Calculated properties

wurtzite-phase Al₀.₇₅Sc₀.₂₅N in which 2.08% of the anions are replaced by carbon and 2.08% by oxygen (cell and ions relaxed to zero stress, one Al₃₆Sc₁₂CN₄₆O SQS cell, single ferroelectric domain) was studied in GGA-PBEsol (remark: not checked against measurements), where its stress-form piezoelectric constant (e33) equals 2.53 C m⁻², its stress-form piezoelectric constant (e31) equals -0.78 C m⁻², its stress-form piezoelectric constant (e15) equals -0.27 C m⁻² and its e31,f equals -2.26 C m⁻².
gallium-doped wurtzite Al₀.₇₅Sc₀.₂₅N (16.7% of cation sites) ((0001) growth plane, +1% biaxial strain, one quasi-random Al₂₈Sc₁₂Ga₈N₄₈ simulation cell, free of domain walls) was studied in r2SCAN+rVV10 (remark: not checked against measurements), where its stress-form piezoelectric constant (e33) equals 2.31 C m⁻², its stress-form piezoelectric constant (e31) equals -0.64 C m⁻², its stress-form piezoelectric constant (e15) equals -0.21 C m⁻² and its e31,f equals -1.85 C m⁻².
Within LDA, Hf₀.₅Zr₀.₅O₂ in the polar orthorhombic phase (space group Pca2_1, No. 29) with uncompensated V_O on 4.69% of O sites (fully relaxed (zero stress), one Hf₁₆Zr₁₆O₆₁ SQS realization, single ferroelectric domain, Voigt axes 1 ∥ long lattice vector and 3 ∥ P counted from fluorite) (remark: not checked against measurements) is found to have a stress-form piezoelectric constant (e33) of -2.17 C m⁻², a stress-form piezoelectric constant (e31) of -1.05 C m⁻², a stress-form piezoelectric constant (e32) of -1.44 C m⁻², a stress-form piezoelectric constant (e15) of -0.14 C m⁻² and a stress-form piezoelectric constant (e24) of 0.73 C m⁻².
calcium-doped wurtzite ZnO (8.33% of cation sites) ((0001) growth plane, +1% biaxial strain, one quasi-random Zn₄₄Ca₄O₄₈ simulation cell, free of domain walls) was studied in GGA-PBEsol (remark: not checked against measurements), where its stress-form piezoelectric constant (e33) equals 1.56 C m⁻², its stress-form piezoelectric constant (e31) equals -0.55 C m⁻², its stress-form piezoelectric constant (e15) equals -0.42 C m⁻² and its e31,f equals -1.52 C m⁻².
Within HSE, wurtzite ZnO with Na on 8.33% of the cation sites and Al on 8.33% of the cation sites (stress-free, one quasi-random Zn40Na4Al4O48 cell, single domain) (remark: not checked against measurements) is found to have a stress-form piezoelectric constant (e33) of 1.11 C m⁻², a stress-form piezoelectric constant (e31) of -0.47 C m⁻², a stress-form piezoelectric constant (e15) of -0.39 C m⁻² and an e31,f of -1.03 C m⁻².
Within r²SCAN, Mg-substituted polar orthorhombic ZrO₂ with Mg on 3.12% of cation sites and 1.56% of the O sites vacant to compensate it ((111) film, -2% biaxial strain, Zr₃₁MgO₆₃ SQS cell, single domain, axis 1 = long axis, axis 3 ∥ P (fluorite reference)) (remark: not checked against measurements) is found to have a stress-form piezoelectric constant (e33) of -1.80 C m⁻², a stress-form piezoelectric constant (e31) of -1.34 C m⁻², a stress-form piezoelectric constant (e32) of -1.95 C m⁻², a stress-form piezoelectric constant (e15) of -0.22 C m⁻² and a stress-form piezoelectric constant (e24) of 0.75 C m⁻².
Hf₀.₅Zr₀.₅O₂ (polar orthorhombic, No. 29) doped with Y on 6.25% of cation sites and F on 3.12% of anion sites (fully relaxed (zero stress), one Hf₁₅Zr₁₅Y₂O₆₂F₂ SQS realization, single ferroelectric domain, Voigt axes 1 ∥ long lattice vector and 3 ∥ P counted from fluorite) was studied in r²SCAN (remark: not checked against measurements), where its stress-form piezoelectric constant (e33) equals -1.30 C m⁻², its stress-form piezoelectric constant (e31) equals -1.76 C m⁻², its stress-form piezoelectric constant (e32) equals -1.59 C m⁻², its stress-form piezoelectric constant (e15) equals -0.29 C m⁻² and its stress-form piezoelectric constant (e24) equals 0.66 C m⁻².
Within GGA-PBEsol, Ca-substituted polar orthorhombic Hf₀.₅Zr₀.₅O₂ with Ca on 6.25% of cation sites and 3.12% of the O sites vacant to compensate it ((001) film, +2% biaxial strain, Hf₁₅Zr₁₅Ca₂O₆₂ SQS cell, single domain, axis 1 = long axis, axis 3 ∥ P (fluorite reference)) (remark: not checked against measurements) is found to have a stress-form piezoelectric constant (e33) of -1.68 C m⁻², a stress-form piezoelectric constant (e31) of -2.23 C m⁻², a stress-form piezoelectric constant (e32) of -1.77 C m⁻², a stress-form piezoelectric constant (e15) of -0.48 C m⁻² and a stress-form piezoelectric constant (e24) of 0.44 C m⁻².
Within GGA-PBEsol, polar orthorhombic (Pca21) Hf0.5Zr0.5O2 with Lu on 12.5% of the cation sites and Ta on 12.5% of the cation sites (stress-free, one quasi-random Hf12Zr12Lu4Ta4O64 cell, single domain, axis 1 the long one and 3 along the polarization as counted from fluorite) (remark: not checked against measurements) is found to have a stress-form piezoelectric constant (e33) of -1.43 C m⁻², a stress-form piezoelectric constant (e31) of -1.74 C m⁻², a stress-form piezoelectric constant (e32) of -1.54 C m⁻², a stress-form piezoelectric constant (e15) of -0.27 C m⁻² and a stress-form piezoelectric constant (e24) of 0.73 C m⁻².
wurtzite AlN with Ca on 8.33% of the cation sites and Si on 8.33% of the cation sites ((0001) film at +2% biaxial strain, one quasi-random Al40Ca4Si4N48 cell, single domain) was studied in r²SCAN (remark: not checked against measurements), where its stress-form piezoelectric constant (e33) equals 1.86 C m⁻², its stress-form piezoelectric constant (e31) equals -0.41 C m⁻², its stress-form piezoelectric constant (e15) equals -0.20 C m⁻² and its e31,f equals -1.10 C m⁻².
wurtzite AlN with Zn on 4.17% of the cation sites and V on 2.08% of the cation sites (stress-free, one quasi-random Al45Zn2VN48 cell, single domain) was studied in HSE (remark: not checked against measurements), where its stress-form piezoelectric constant (e33) equals 1.51 C m⁻², its stress-form piezoelectric constant (e31) equals -0.57 C m⁻², its stress-form piezoelectric constant (e15) equals -0.30 C m⁻² and its e31,f equals -1.03 C m⁻².
Within GGA-PBEsol, Sr-substituted polar orthorhombic HfO₂ with Sr on 6.25% of cation sites and 3.12% of the O sites vacant to compensate it (fully relaxed (zero stress), one Hf₃₀Sr₂O₆₂ SQS realization, single ferroelectric domain, Voigt axes 1 ∥ long lattice vector and 3 ∥ P counted from fluorite) (remark: not checked against measurements) is found to have a stress-form piezoelectric constant (e33) of -1.30 C m⁻², a stress-form piezoelectric constant (e31) of -1.30 C m⁻², a stress-form piezoelectric constant (e32) of -1.57 C m⁻², a stress-form piezoelectric constant (e15) of -0.27 C m⁻² and a stress-form piezoelectric constant (e24) of 0.50 C m⁻².
Mg-Ti co-doped wurtzite GaN with 8.33% Mg and 8.33% Ti on the cation sites ((0001) growth plane, +2% biaxial strain, one quasi-random Ga₄₀Mg₄Ti₄N₄₈ simulation cell, free of domain walls) was studied in r2SCAN+rVV10 (remark: not checked against measurements), where its stress-form piezoelectric constant (e33) equals 1.35 C m⁻², its stress-form piezoelectric constant (e31) equals -0.24 C m⁻², its stress-form piezoelectric constant (e15) equals -0.16 C m⁻² and its e31,f equals -0.68 C m⁻².
Within r²SCAN, polar orthorhombic (Pca21) HfO2 with Al on 12.5% of the cation sites and compensating vacancies on 3.12% of the O sites, with the dopants filling adjacent cation planes in turn, normal to the polar phase's b axis (stress-free, Hf28Al4O62 cell, single domain, axis 1 the long one and 3 along the polarization as counted from fluorite) (remark: not checked against measurements) is found to have a stress-form piezoelectric constant (e33) of -1.43 C m⁻², a stress-form piezoelectric constant (e31) of -1.66 C m⁻², a stress-form piezoelectric constant (e32) of -1.29 C m⁻², a stress-form piezoelectric constant (e15) of -0.41 C m⁻² and a stress-form piezoelectric constant (e24) of 0.45 C m⁻².
Within GGA-PBEsol, wurtzite AlN with Gd on 16.7% of the cation sites ((0001) film at -1% biaxial strain, one quasi-random Al40Gd8N48 cell, single domain) (remark: not checked against measurements) is found to have a stress-form piezoelectric constant (e33) of 1.49 C m⁻², a stress-form piezoelectric constant (e31) of -0.75 C m⁻², a stress-form piezoelectric constant (e15) of -0.50 C m⁻² and an e31,f of -1.34 C m⁻².
Pca2_1 ZrO₂:(Gd,Si) with 6.25% Gd and 3.12% Si on the cation sublattice and 1.56% charge-compensating V_O on the O sublattice (fully relaxed (zero stress), one Zr₂₉Gd₂SiO₆₃ SQS realization, single ferroelectric domain, Voigt axes 1 ∥ long lattice vector and 3 ∥ P counted from fluorite) was studied in LDA (remark: not checked against measurements; functionals disagree widely), where its stress-form piezoelectric constant (e33) equals -1.06 C m⁻².